Calculated properties

a vacuum-separated HfO2 (001) slab containing 6 cation planes and constructed from the non-centrosymmetric orthorhombic structure (space group Pca2_1) ([001] polar axis, oxygen replaced with nitrogen on the positive face and with fluorine on the negative, 1 per face per 26 Å² cell) was studied in r²SCAN+rVV10 (remark: not checked against measurements), where its mean cation Bader charge in cation layer 1 (counted from the polarization's positive face) equals 2.49 e, its mean cation Bader charge in cation layer 2 (counted from the polarization's positive face) equals 2.59 e, its mean cation Bader charge in cation layer 3 (counted from the polarization's positive face) equals 2.66 e, its mean cation Bader charge in cation layer 4 (counted from the polarization's positive face) equals 2.66 e, its mean cation Bader charge in cation layer 5 (counted from the polarization's positive face) equals 2.66 e and its mean cation Bader charge in cation layer 6 (counted from the polarization's positive face) equals 2.64 e. a vacuum-separated Hf0.5Zr0.5O2 (111) slab containing 3 cation planes and constructed from the non-centrosymmetric orthorhombic structure (space group Pca2_1) (1 × (F⁻ adsorbate on the positive side, substitutional F at an O site on the negative side) per 45 Å² cell, Hf and Zr occupying alternate planes, polar along c) was studied in r²SCAN+rVV10 (remark: not checked against measurements), where its mean cation Bader charge in cation layer 1 (counted from the polarization's positive face) equals 2.66 e, its mean cation Bader charge in cation layer 2 (counted from the polarization's positive face) equals 2.67 e and its mean cation Bader charge in cation layer 3 (counted from the polarization's positive face) equals 2.66 e. a vacuum-separated ZrO2 (100) slab containing 12 cation planes and constructed from the non-centrosymmetric orthorhombic structure (space group Pca2_1) (bulk polarization along c, pristine surfaces) was studied in r²SCAN+rVV10 (remark: not checked against measurements), where its mean cation Bader charge in cation layer 1 (counted from the surface, mean of both faces) equals 2.60 e, its mean cation Bader charge in cation layer 2 (counted from the surface, mean of both faces) equals 2.67 e, its mean cation Bader charge in cation layer 3 (counted from the surface, mean of both faces) equals 2.68 e, its mean cation Bader charge in cation layer 4 (counted from the surface, mean of both faces) equals 2.68 e, its mean cation Bader charge in cation layer 5 (counted from the surface, mean of both faces) equals 2.68 e and its mean cation Bader charge in cation layer 6 (counted from the surface, mean of both faces) equals 2.68 e.